| compound | symmetry | functional | formation energy [eV per atom] |
|---|---|---|---|
| KLaZr2O6 | P4/mmm | mBEEF | -3.51 |